{"formula": "Ga1 Mg1 Zn1", "sg": "F-43m", "xc": "hybrid DFT (HSE06)", "elastic tensor component C44 [GPa]": 31.36, "Poisson's ratio from the Hill-averaged bulk and shear moduli": 0.285, "longitudinal wave velocity of the polycrystalline aggregate [km s⁻¹]": 4.378, "polycrystalline transverse sound velocity [km s⁻¹]": 2.401, "Debye characteristic temperature from elastic data [K]": 296.5}
{"formula": "Mg2 S2 Te3 Zn3", "sg": "R3m", "xc": "PET-OMat-S (machine-learned potential)", "elastic tensor component C44 [GPa]": 4.66, "Poisson's ratio from the Hill-averaged bulk and shear moduli": 0.374, "longitudinal wave velocity of the polycrystalline aggregate [km s⁻¹]": 3.760, "polycrystalline transverse sound velocity [km s⁻¹]": 1.688, "Debye characteristic temperature from elastic data [K]": 188.4}
{"formula": "C2 Ga2 Ta1 V3", "sg": "P3m1", "xc": "MACE-MPA-0 (machine-learned potential)", "elastic tensor component C44 [GPa]": 120.6, "Poisson's ratio from the Hill-averaged bulk and shear moduli": 0.268, "longitudinal wave velocity of the polycrystalline aggregate [km s⁻¹]": 6.295, "polycrystalline transverse sound velocity [km s⁻¹]": 3.546, "Debye characteristic temperature from elastic data [K]": 504.7}
{"formula": "Cd2 S1 Se4 Zn3", "sg": "R3m", "xc": "PET-OMat-S (machine-learned potential)", "elastic tensor component C44 [GPa]": 19.08, "Poisson's ratio from the Hill-averaged bulk and shear moduli": 0.315, "longitudinal wave velocity of the polycrystalline aggregate [km s⁻¹]": 4.002, "polycrystalline transverse sound velocity [km s⁻¹]": 2.080, "Debye characteristic temperature from elastic data [K]": 236.0}
{"formula": "RbPN2", "sg": "I4/mcm", "xc": "PET-OMat-S+D3(BJ) (machine-learned potential)", "elastic tensor component C44 [GPa]": 14.02, "highest Gamma-point phonon wavenumber of the calculated cell [cm-1]": 1374, "ΔH_mix relative to RbN3 (I4/mcm) and RbP3 (I4/mcm) [meV atom⁻¹]": 163.9, "Poisson's ratio from the Hill-averaged bulk and shear moduli": 0.289, "longitudinal wave velocity of the polycrystalline aggregate [km s⁻¹]": 3.280, "polycrystalline transverse sound velocity [km s⁻¹]": 1.787}
{"formula": "CaAuAs", "sg": "P63mc", "xc": "DFT (PBEsol)", "elastic tensor component C44 [GPa]": 28.30, "Poisson's ratio from the Hill-averaged bulk and shear moduli": 0.280, "longitudinal wave velocity of the polycrystalline aggregate [km s⁻¹]": 3.697, "polycrystalline transverse sound velocity [km s⁻¹]": 2.044, "Debye characteristic temperature from elastic data [K]": 243.1}
{"formula": "La1 Zr3", "sg": "P4/mmm", "xc": "PET-OMat-S (machine-learned potential)", "elastic tensor component C44 [GPa]": 29.42, "Poisson's ratio from the Hill-averaged bulk and shear moduli": 0.322, "longitudinal wave velocity of the polycrystalline aggregate [km s⁻¹]": 3.673, "polycrystalline transverse sound velocity [km s⁻¹]": 1.882, "Debye characteristic temperature from elastic data [K]": 212.2}
{"formula": "Al1 Co1 Ni1 Ti1", "sg": "F-43m", "xc": "DFT (PBEsol)", "elastic tensor component C44 [GPa]": 113.0, "Poisson's ratio from the Hill-averaged bulk and shear moduli": 0.337, "longitudinal wave velocity of the polycrystalline aggregate [km s⁻¹]": 6.564, "polycrystalline transverse sound velocity [km s⁻¹]": 3.255, "Debye characteristic temperature from elastic data [K]": 473.1}
{"formula": "In1 O6 Sb1 Te1", "sg": "P312", "xc": "DFT (LDA)", "remark": "doubtful: it relaxed to a cell whose proportions differ from the given one's by over 8%", "elastic tensor component C44 [GPa]": 16.38, "Poisson's ratio from the Hill-averaged bulk and shear moduli": 0.317, "longitudinal wave velocity of the polycrystalline aggregate [km s⁻¹]": 4.169, "polycrystalline transverse sound velocity [km s⁻¹]": 2.156, "Debye characteristic temperature from elastic data [K]": 289.4}
{"formula": "Ga1 In1 Li2 Te4", "sg": "I-4", "xc": "PET-OMat-S (machine-learned potential)", "elastic tensor component C44 [GPa]": 16.76, "Poisson's ratio from the Hill-averaged bulk and shear moduli": 0.289, "longitudinal wave velocity of the polycrystalline aggregate [km s⁻¹]": 3.005, "polycrystalline transverse sound velocity [km s⁻¹]": 1.636, "Debye characteristic temperature from elastic data [K]": 170.3}
{"formula": "Ge2 Si3 Sn1", "sg": "I-4m2", "xc": "GFN1-xTB (tight binding)", "elastic tensor component C44 [GPa]": 37.42, "Poisson's ratio from the Hill-averaged bulk and shear moduli": 0.312, "theoretical Vickers hardness (Hv, empirical model) [GPa]": 5.047, "longitudinal wave velocity of the polycrystalline aggregate [km s⁻¹]": 5.524, "polycrystalline transverse sound velocity [km s⁻¹]": 2.889, "Debye characteristic temperature from elastic data [K]": 333.3}
{"formula": "Ca2 Gd1 O3", "sg": "P-3m1", "xc": "MACE-MPA-0 (machine-learned potential)", "remark": "not the ground state", "elastic tensor component C44 [GPa]": 57.67, "Poisson's ratio from the Hill-averaged bulk and shear moduli": 0.243, "longitudinal wave velocity of the polycrystalline aggregate [km s⁻¹]": 5.951, "polycrystalline transverse sound velocity [km s⁻¹]": 3.467, "Debye characteristic temperature from elastic data [K]": 466.0}